Computed values

PBE0-D3(BJ) gives the gas-phase reaction Nb(OMe)5 → NbH(OMe)4 + HCHO (remark: not checked against measurements; the saddle lies below the separated products) an enthalpy of activation, ΔH‡, at T = 298 K for one step of 201.9 kJ mol⁻¹ and a one-step entropy change on activation at 298 K and 1 bar of 6 J/(mol K). PW6B95-D3(BJ)//ωB97X-D3(BJ) gives the gas-phase reaction Si(CH3)3(OCH3) + HOSiH2OSiH2OH → Si(CH3)3(OSiH2OSiH2OH) + CH3OH (path: proton relay through the neighboring OH; second reactant: a molecular model of a pair of neighbouring silanols; surface modeled: silica) (remark: not checked against measurements; the direct proton transfer may be lower) an enthalpy barrier at 298 K with respect to the free reactants on the singlet potential energy surface of 111.5 kJ mol⁻¹. r²SCAN-D4//PBE0-D3(BJ) predicts that the gas-phase reaction Al(NiPr2)3 → Al(NHiPr)(NiPr2)2 + propene (remark: not checked against measurements) has an enthalpy of activation, ΔH‡, at T = 298 K for one step of 259.5 kJ mol⁻¹. ωB97M(2)//PBE0-D3(BJ) gives the gas-phase reaction vtms → SiH(CH3)3 + C2H2 (vtms: vinyltrimethylsilane, SiC5H12) (remark: the same calculation in ωB97M-V missed its lab check on main-group barriers) a ΔH‡ at 298 K for one step of 378.6 kJ mol⁻¹. PBE0-D3(BJ)//ωB97X-D3(BJ) gives the gas-phase formation of ZrClF3 and HF from ZrF4 and HCl by protonolysis (remark: the same calculation in ωB97M-V missed its lab check on activation energies; the saddle lies below the separated products) an enthalpy barrier at 298 K with respect to the free reactants on the singlet potential energy surface of 7.2 kJ mol⁻¹. PBE0-D3(BJ)//ωB97X-D3(BJ) gives the gas-phase protolysis Ni(CH2CHCH2)Cp + HI → NiCpI + CH3CHCH2 (remark: the same calculation in ωB97M-V missed its lab check on activation energies) a ΔH‡(298 K) relative to separated reactants on the triplet surface of 57.8 kJ mol⁻¹. r²SCAN-D4//PBE0-D3(BJ) gives the gas-phase reaction SiCl3(NiPr2) → SiCl3(NHiPr) + propene (remark: not checked against measurements) an enthalpy of activation, ΔH‡, at T = 298 K for one step of 250.3 kJ mol⁻¹. r²SCAN-D4//PBE0-D3(BJ) predicts that the gas-phase reaction Y(OEt)3 → YH(OEt)2 + MeCHO (remark: not checked against measurements; the saddle lies below the separated products) has an enthalpy of activation, ΔH‡, at T = 298 K for one step of 144.0 kJ mol⁻¹. PBE0-D3(BJ) predicts that the gas-phase reaction GeMe3(NiPr2) → GeMe3(NHiPr) + propene (remark: not checked against measurements) has an enthalpy of activation, ΔH‡, at T = 298 K for one step of 256.3 kJ mol⁻¹ and a one-step entropy change on activation at 298 K and 1 bar of -4 J/(mol K). ωB97M-V//PBE0-D3(BJ) predicts that the gas-phase reaction PH2(NHtBu) → PH + tBuNH2 (remark: not checked against measurements; the products need a change of spin) has an enthalpy of activation, ΔH‡, at T = 298 K for one step of 228.4 kJ mol⁻¹, an activation Gibbs energy ΔG‡ at 298 K and 1 bar for a single step of 228 kJ mol⁻¹, an activation Gibbs energy ΔG‡ at 500 K and 1 bar for a single step of 229 kJ mol⁻¹ and an activation Gibbs energy ΔG‡ at 700 K and 1 bar for a single step of 229 kJ mol⁻¹. ωB97M(2)//PBE0-D3(BJ) gives the gas-phase reaction S(NEt2)2 → S(NHEt)(NEt2) + C2H4 (remark: not checked against measurements) an enthalpy of activation, ΔH‡, at T = 298 K for one step of 280.5 kJ mol⁻¹. PBE0-D3(BJ)//ωB97X-D3(BJ) predicts that the gas-phase protolysis Pt(MeCp)(CH3)3 + N2H4 → Pt(NH2NH)(MeCp)(CH3)2 + CH4 (remark: the same calculation in ωB97M-V missed its lab check on activation energies) has an enthalpy barrier at 298 K with respect to the free reactants on the singlet potential energy surface of 160.6 kJ mol⁻¹. ωB97M-V//ωB97X-D3(BJ) gives the vapor-phase conversion of RhCl(PF3)2 into Rh(C2H5)ClI(PF3)2 via CH3CH2I oxidative addition (remark: this method missed its lab check on activation energies; backside and radical paths weren't searched) an enthalpy barrier at 298 K with respect to the free reactants on the singlet potential energy surface of 5.2 kJ mol⁻¹. ωB97M-V//PBE0-D3(BJ) gives the gas-phase reaction GaEt3 → GaHEt2 + C2H4 (remark: this method missed its lab check) an enthalpy of activation, ΔH‡, at T = 298 K for one step of 141.6 kJ mol⁻¹, an activation Gibbs energy ΔG‡ at 298 K and 1 bar for a single step of 148 kJ mol⁻¹, an activation Gibbs energy ΔG‡ at 500 K and 1 bar for a single step of 150 kJ mol⁻¹ and an activation Gibbs energy ΔG‡ at 700 K and 1 bar for a single step of 151 kJ mol⁻¹. r²SCAN-D4//PBE0-D3(BJ) gives the gas-phase reaction SeH(NiPr2) → Se + HNiPr2 (remark: not checked against measurements; the products need a change of spin) an enthalpy of activation, ΔH‡, at T = 298 K for one step of 120.7 kJ mol⁻¹. PBE0-D3(BJ)//ωB97X-D3(BJ) predicts that the gas-phase reaction Ru(EtCp)2 + Si(NH2)4 → Ru(NHSi(NH2)3)(EtCp) + EtCpH (second reactant: a molecular model of an amino group; surface modeled: silicon nitride; EtCpH: 1-ethylcyclopentadiene) (remark: not checked against measurements; the saddle lies below the separated products; another of the model's groups binds in the highest saddle, which may lie too low) has an enthalpy barrier at 298 K with respect to the free reactants on the singlet potential energy surface of 176.9 kJ mol⁻¹. CCSD(T)//ωB97X-D3(BJ) gives the gas-phase formation of Ni(CH2CHCH2)Cl and CH3CHCH2 from Ni(CH2CHCH2)2 and HCl by protonolysis (remark: the same calculation in ωB97M-V missed its lab check on activation energies; a large T1 diagnostic; its basis overbinds saddles with such heavy atoms, so the barrier is probably too low) an enthalpy barrier at 298 K with respect to the free reactants on the singlet potential energy surface of 33.4 kJ mol⁻¹. CCSD(T)//ωB97X-D3(BJ) gives the abstraction reaction BCl3 + SiH3 → BCl2 + SiH3Cl in the gas phase (remark: the same calculation in ωB97M-V missed its lab check on activation energies) a ΔH‡(298 K) relative to separated reactants on the doublet surface of 51.8 kJ mol⁻¹. ωB97M(2)//PBE0-D3(BJ) gives the gas-phase reaction TaCl4(NEt2) → TaHCl4 + EtN=CHMe (remark: not checked against measurements; the saddle lies below the separated products) an enthalpy of activation, ΔH‡, at T = 298 K for one step of 176.2 kJ mol⁻¹. r²SCAN-D4//PBE0-D3(BJ) predicts that the gas-phase reaction GaH2(NHtBu) → GaH2(NH2) + Me2C=CH2 (remark: not checked against measurements) has an enthalpy of activation, ΔH‡, at T = 298 K for one step of 288.6 kJ mol⁻¹. ωB97M(2)//PBE0-D3(BJ) gives the gas-phase reaction Ca(OEt)2 → CaH(OEt) + MeCHO (remark: not checked against measurements; the saddle lies below the separated products) an enthalpy of activation, ΔH‡, at T = 298 K for one step of 146.5 kJ mol⁻¹. ωB97M-V//PBE0-D3(BJ) gives the gas-phase reaction RuCpEt(CO)2 + H2 → RuCpH(CO)2 + C2H6 (remark: not checked against measurements; oxidative addition wasn't searched) a HTS − ΣH(separated reactants) at 298 K, one step of 203.2 kJ mol⁻¹, a GTS − ΣG(separated reactants) at 298 K and 1 bar, one step of 235 kJ mol⁻¹, a GTS − ΣG(separated reactants) at 500 K and 1 bar, one step of 258 kJ mol⁻¹ and a GTS − ΣG(separated reactants) at 700 K and 1 bar, one step of 282 kJ mol⁻¹. r²SCAN-D4//PBE0-D3(BJ) gives the gas-phase reaction SeHEt → SeH2 + C2H4 (remark: not checked against measurements) an enthalpy of activation, ΔH‡, at T = 298 K for one step of 230.4 kJ mol⁻¹. PW6B95-D3(BJ)//ωB97X-D3(BJ) gives the gas-phase reaction H2O + cyclo[OSiH2OSiH2] → HOSiH2OSiH2OH (second reactant: a molecular model of a siloxane ring of two Si; surface modeled: silica) (remark: not checked against measurements) an enthalpy barrier at 298 K with respect to the free reactants on the singlet potential energy surface of 43.7 kJ mol⁻¹.